We ran HSE06 on Sr2La2Ag2Se3S3 [Cm] and found that its calculated VBM–CBM gap is 2.11 eV.